First-principles data

initially bare Ge(100), with buckled dimers (p(2×2)), then modified (added HF: 6.3 per nm²), recoil ejection of HF from the surface, kick along the outward normal to the group HF as a whole, which has no covalent bonds to the surface and whose F is outermost, 1.28 nm² cell at 0 K; RPBE on r2SCAN geometries (remark: the same calculation in r2SCAN missed its lab check on differences between elements' cohesive energies); energy required to fully detach neutral HF without re-optimisation of either fragment 0.79 eV
the aqueous equilibrium [MoO(OH)3(H2O)] + H3PO4 ⇌ [MoO(H2PO4)(OH)2(H2O)2], ligand, in any protonation state: phosphate; PBE0-D3(BJ)/SMD//B3LYP-D4 with 12 explicit outer waters (remark: not checked against measurements, and ωB97M-V/SMD's mean absolute error on binding constants is 2.5 log units); logarithmic equilibrium constant log K at 25 °C 2.1
amorphous In-Ga oxide (In:Ga = 1:5), Ga atom (with a share of the trapped electrons; neighbours O at 1.85, 1.89 and 1.95 Å; nearest metal In at 2.53 Å; 4.82 Å from the defect) at interstitial H (charge -1; as a hydroxyl; nearest metals Ga at 2.2 Å, Ga at 2.4 Å, In at 2.7 Å, In at 3.0 Å and Ga at 3.2 Å); HSE06 on r2SCAN geometries (remark: such values missed their lab check; a learned potential made the glass; metals trap two of the electrons, and in HSE06 such forms are almost never as stable as charge +1; includes a lasting rearrangement of the glass; the sign means little, as η is near 1); gallium-71 quadrupolar coupling C_Q 19.5 MHz; quadrupolar asymmetry parameter ηQ 0.89
the gas-phase ligand exchange Ru(Me-amd)2(CO)2 + SiH2I2 → Ru(Me-amd)I(CO)2 + SiH2IN(C(CH3)(NCH3))(CH3), Me-amd: N,N'-dimethylacetamidinate; transition-state theory with Eckart tunneling on ωB97M-V//ωB97X-D3(BJ) (remark: not checked against measurements; overstated, as the saddle lies below the reactants); log10 k at 100 °C (high-pressure limit, k in cm³ molecule⁻¹ s⁻¹) -15.6; log10 k at 200 °C (high-pressure limit, k in cm³ molecule⁻¹ s⁻¹) -15.9; log10 k at 300 °C (high-pressure limit, k in cm³ molecule⁻¹ s⁻¹) -16.1; log10 k at 400 °C (high-pressure limit, k in cm³ molecule⁻¹ s⁻¹) -16.2
hydroxylated monoclinic ZrO2(001) surface (7.5 bridging OH/nm²), Cl atom (in AlCl2; bonded to Al) of the adsorbed product of the step O-H* + AlCl3 → O-AlCl2* + HCl, surface concentration Γ = 0.93 nm⁻²; r2SCAN on r2SCAN+rVV10 geometries (remark: the product may have lower forms); ground-state q_Bader(Cl) -0.82 e; net Bader charge of the core-ionized chlorine atom, core-hole charge included 0.03 e; change in adsorbate Bader electron population from the ground state to the core-hole state (overestimates electron transfer) 0.14
gas-phase dissociation ScH(tBu)2 → ScH(tBu) + tBu; r2SCAN-D4//ωB97X-D3(BJ) (remark: not checked against measurements); D_0 2.43 eV
Si dangling-bond centre with three Si neighbours near the interface of SiO2 and Si0.75Ge0.25(001) strained to Si, 0.8 Å into the Si0.75Ge0.25 from interface 2, total charge +1, reaction: Si-H → H in one of that atom's back bonds; HSE06 + transition-state theory with a kT/h prefactor (remark: one path at one site in one model; the products have a lower arrangement; this method missed its lab check); zero-point-corrected log10 of the reverse reaction rate in s⁻¹ at 125 °C 10.0; zero-point-corrected log10 of the reverse reaction rate in s⁻¹ at 400 °C 11.4
Ag atom inserted into amorphous In2O3, averaged over the lowest-energy site in each cell; r2SCAN+rVV10 on r2SCAN geometries (remark: not checked against measurements; a learned potential made the glass); (+/2+) level relative to the valence band maximum 0.44 eV
perovskite BaTiO3 with 4 K for Ba and 4 Nb for Ti in 8 formula units, one quasi-random cell, stress-free, space group Cc, pseudocubic axes a ≤ b ≤ c; PBEsol (remark: not checked against measurements; includes local shifts around the defects); average Ti polar off-centering along a 0.020 Å; average polar displacement of Ti along b 0.098 Å; c component of the average Ti polar displacement 0.098 Å
cubic AlAs8Ga7 (F-43m), Bi on the Al site, ordered alloy; HSE06; ZPL position for hole capture by a center of charge 0 0.92 eV; structural relaxation energy after a defect of charge 0 captures a hole 0.16 eV; mean energy of the phonons coupled to hole capture by a centre of charge 0 22 meV; lower bound on the Huang–Rhys factor S for hole capture in charge state 0 7.2; classical activation energy for non-radiative capture of a hole by the defect with charge 0 0.92 eV; peak photon energy emitted if hole capture by the 0 charge state is radiative 0.76 eV
α-Al2O3(1-102) (initially bare) at a coverage of 6.6 HBr/nm², reaction HBr(g) → HBr(surface, split or whole), 1.22 nm^2 surface supercell; rev-vdW-DF2//r2SCAN+rVV10 (remark: not checked against measurements; a rebuilt layer, which a real surface needn't reach); average ΔE of reaction over the coverage range from zero to the present coverage -1.55 eV; avg. reaction energy, initial coverage 4.1 nm⁻², final coverage as stated -1.05 eV
hexagonal La2O3(0001) hydroxylated to 10.0 OH groups per nm², band of the symmetric La-O stretch of OH bonded to Hf and two La (mixed with the antisymmetric La-O stretch of O bonded to Hf and three La; skeletal bend at Hf bonded to two Cl and four O; one mode per cell) at the reacting site after the step O-HfCl3* + H2O → O-HfCl2(OH)* + HCl (earlier: HfCl4 binds at O-H and loses Cl as HCl), supercell cross-section 1.2 nm²; r2SCAN+rVV10 (remark: such values missed their lab check in r2SCAN+rVV10; one of several forms of this termination; the product may have lower forms; less sure, as it couples to atoms that were held); ω_harm 319 cm-1; harmonic frequency with H replaced by D 311 cm-1
MoOCl3(ads) → MoOCl2(ads) + Cl(ads) on Mo(110) at an Al precoverage of 14.3 nm⁻², cell cross-section 1.12 nm^2; harmonic transition-state theory on RPBE//rev-vdW-DF2 (remark: it may split as it lands; may be too fast, as any rise to the separated fragments isn't counted); decadic logarithm of the forward rate coefficient in s⁻¹ at 200 °C 11.7; decadic logarithm of the forward rate coefficient in s⁻¹ at 300 °C 11.9; decadic logarithm of the forward rate coefficient in s⁻¹ at 400 °C 12.1
InP(110) slab, initially bare, with Cl surface coverage of 5.4 atoms per square nanometre, removal of one surface atom as InCl3(g), 1.47 nm^2 surface supercell; r2SCAN+rVV10 (remark: not checked against measurements; a rebuilt layer, which a real surface needn't reach; an upper bound); E_rem, lowest value among the sites found, any ligands sourced from the surface 4.10 eV
W/o-Hf0.5Zr0.5O2/W stack in short circuit ((001)-oriented Pca2_1 film, (110)-oriented metal), 8 cation planes thick, ordered alloy, bcc W strained to fit the film, single domain, polarization counted from cubic fluorite, with Sn in place of all the outermost cations at its top interface, polarized toward the top interface; HSE06 band edges on the r2SCAN+rVV10 line-up (remark: this method missed its lab check; an interface reacted); φBn at the interface where P points from the electrode into the film 2.24 eV; conduction-band offset from the electrode Fermi level (P toward the interface) 2.83 eV; hole barrier Φh at the interface with negative bound polarization charge 3.60 eV; hole Schottky barrier height with polarization pointing toward the interface 3.01 eV
the reaction CH3NCCH2* → CH2CNCH2* + H* on Al/Cu-terminated η2-CuAl(001) (axes b < c < a); rev-vdW-DF2 (remark: this method missed its lab check; the barrier may be too low, as DFT didn't follow the whole path); activation barrier relative to the adsorbed reactant 1.51 eV; Ea,app (from the gas-phase reactant) -1.27 eV
gas-phase proton-transfer reaction PtCl2(CO)2 + H2O2 → Pt(OOH)Cl(CO)2 + HCl; CCSD(T)//ωB97X-D3(BJ) (remark: the same calculation in ωB97M-V missed its lab check on transition metals' reaction enthalpies); reaction enthalpy ΔHr (298 K) 55.6 kJ/mol
substitutional Pt on the Zr site in amorphous Ru50Zr50, average over sites; RPBE on r2SCAN geometries (remark: not checked against measurements; a learned potential made the glass; some hops end in hardly any well; only 1 site gave a value; sites were chosen for an easy hop of the host's atom); Em into a neighbouring V_Zr 0.43 eV
gallium zinc oxide (amorphous, 1 Ga per 5 Zn), Ga atom (bonded to 4 O; 3.32 Å from the defect) at an O vacancy holding two H (charge +2; as one H on metal and a hydroxyl; the missing O was bonded to 2 Ga and 1 Zn; nearest metals Ga at 1.7 Å, Zn at 2.0 Å, Ga at 2.9 Å, Zn at 3.0 Å and Ga at 3.3 Å); r²SCAN (remark: not checked against measurements; a learned potential made the glass; without the cell's charged background, about 0.2 eV higher per unit of positive charge; with the core hole its sign may differ); ΔEB(Ga 1s, initial state) with respect to the pristine-film Ga average 0.28 eV; initial-state gallium 1s core-electron binding energy minus that of the same atom without the defect 0.26 eV
cubic Dy2O3 (Ia-3), Sr on the Dy site, Wyckoff 8a site with 6 O neighbours, mean distance 2.28 Å, under the most favourable growth conditions, Δμ_Sr = -4.89 eV and Δμ_Dy = -7.83 eV relative to the elemental phases; r2SCAN with HSE06 band edges + a polaron self-interaction correction (remark: the guest's 4f shell is frozen; not checked against measurements); formation energy in the 0 charge state with the Fermi level at the valence band maximum 1.67 eV
substitutional Pt on the Ru site in amorphous Ru80P20, average over sites; r²SCAN (remark: not checked against measurements; a learned potential made the glass; sites were chosen for an easy hop of the host's atom); solute–vacancy binding energy for an adjacent Ru vacancy (positive = attraction) 0.24 eV; Em into a neighbouring V_Ru 1.00 eV
gas-phase dissociative electron attachment e⁻ + GaMe2Ph → GaMe2 + Ph⁻; CCSD(T)//ωB97X-D3(BJ) (remark: not checked against measurements); 0 K thermochemical threshold energy 2.73 eV
intermediate in the aqueous cleavage of the Si-O bond of Si(OH)3-OGa(OH)2(H2O) (a cluster model of a silicate of Ga) by water (helped by H3PO4), 3 further explicit waters, etchant at 1 mol/L, associative path; at this point: adduct; ωB97M-V/SMD//B3LYP-D4; WBI of the Si–O bond to the leaving group 0.46; intrinsic atomic orbital (IAO) charge on the Si center 1.88 e; IAO-derived partial atomic charge on the O being displaced -0.82 e
gas-phase ligand exchange between Pt(CH3)2(CO)2 and SiCl(CH3)3 to form Pt(CH3)Cl(CO)2 and Si(CH3)4; transition-state theory with Eckart tunneling on ωB97M-V//ωB97X-D3(BJ) (remark: not checked against measurements); log10 of the per-collision reaction probability at 100 °C in the high-pressure limit -34.3; log10 of the per-collision reaction probability at 200 °C in the high-pressure limit -28.4; log10 of the per-collision reaction probability at 300 °C in the high-pressure limit -24.6; log10 of the per-collision reaction probability at 400 °C in the high-pressure limit -21.8